| Compound | System | Functional | Remark | Electron binding energy of occupied level 2, numbered downward from the highest with degenerate levels taken together [eV] | Electron binding energy of occupied level 3, numbered downward from the highest with degenerate levels taken together [eV] | Electron binding energy of occupied level 4, numbered downward from the highest with degenerate levels taken together [eV] | Electron binding energy of occupied level 5, numbered downward from the highest with degenerate levels taken together [eV] | Electron binding energy of occupied level 6, numbered downward from the highest with degenerate levels taken together [eV] | Electron binding energy of occupied level 7, numbered downward from the highest with degenerate levels taken together [eV] |
|---|---|---|---|---|---|---|---|---|---|
| gaseous InH2(NH2) | name: amidodihydridoindium | G0W0@ωB97X-D3(BJ)//ωB97X-D3(BJ) | not checked against measurements | 10.8 | 11.6 | 14.8 | 16.0 | 24.1 | 24.5 |
| gaseous InHEt2 | name: diethylhydridoindium | G0W0@ωB97X-D3(BJ)//ωB97X-D3(BJ) | not checked against measurements | 9.5 | 12.4 | 12.8 | 13.1 | 14.4 | 14.8 |
| gaseous SbFCl2 | name: dichlorofluoroantimony | G0W0@ωB97X-D3(BJ)//ωB97X-D3(BJ) | not checked against measurements | 11.9 | 12.2 | 12.5 | 13.1 | 13.8 | 15.2 |
| gaseous AlCl3(AsH3) | name: (arsine)trichloroaluminium | G0W0@ωB97X-D3(BJ)//ωB97X-D3(BJ) | not checked against measurements | 11.3 | 11.7 | 12.0 | 13.3 | 13.3 | 15.1 |
| gaseous GaMe3(NCMe) | name: (acetonitrile)trimethylgallium | G0W0@ωB97X-D3(BJ)//ωB97X-D3(BJ) | not checked against measurements | 11.9 | 12.7 | 13.0 | 13.7 | 15.8 | 17.0 |
| gaseous ZnMe2(thf) | name: dimethyl(tetrahydrofuran)zinc | G0W0@ωB97X-D3(BJ)//ωB97X-D3(BJ) | not checked against measurements | 10.0 | 11.1 | 12.4 | 12.5 | 12.6 | 12.8 |
| gaseous In(OMe) | name: methoxoindium | G0W0@ωB97X-D3(BJ)//ωB97X-D3(BJ) | not checked against measurements | 9.4 | 10.4 | 14.3 | 14.6 | 14.9 | 21.1 |
| gaseous MgH(NiPr2) | name: (diisopropylamido)hydridomagnesium | G0W0@ωB97X-D3(BJ)//ωB97X-D3(BJ) | not checked against measurements | 9.8 | 10.7 | 11.6 | 12.0 | 12.6 | 12.7 |